Calculated properties

underdense amorphous InGaZnO₄ of density 5.53 g/cm³, Zn atom (bonded to 4 O; to 5 O without the defect; 2.49 Å from the defect) at an O vacancy holding two H (charge 0; as two H on metals; the missing O was bonded to 2 In and 2 Zn; nearest metals In at 2.0 Å, Zn at 2.2 Å, In at 2.3 Å, Zn at 2.5 Å and Zn at 3.5 Å)
functional: r²SCAN
remark: not checked against measurements; a learned potential made the glass; with the core hole its sign may differ
ΔEB(Zn 1s, initial state) with respect to the pristine-film Zn average: 0.06 eV
ΔEB(Zn 1s, initial state) with respect to the same site in the defect-free cell: 0.32 eV

alpha-cristobalite SiO₂ (101) surface carrying 4.9 × 10¹⁴ NH₂/cm², band of the symmetric N-H stretch of weakly hydrogen-bonded NH2 bonded to Si (the lower in wavenumber of 2 such; 4 modes per cell) at the reacting site before the step N-H* + HfCl4 → N-HfCl3* + HCl, 1.6 nm² cell
functional: GGA-PBEsol
remark: such values missed their lab check in r2SCAN+rVV10; one of several forms of this termination
harmonic vibrational frequency (intensity-weighted average): 3250 1/cm